First-principles data

compound, system, theory, remark, ground-state QTAIM charge of Ru [e], "QTAIM charge of Ru in the presence of the core hole, including the hole's charge [e]"
"Ru(0001), with a quarter layer of O in hcp hollows (2×2)", "surface Ru atom (bonded to O and 9 Ru, and to Mo of the adsorbate; 1.1 Å below the adsorbate-free surface's top heavy atom) beside reacted MoOCl4 (split into Cl3MoO (on O and Ru) and Cl (on Ru)), coverage 0.99 per nm²", r2SCAN on r2SCAN+rVV10 geometries, other products may be lower, 0.05, -0.26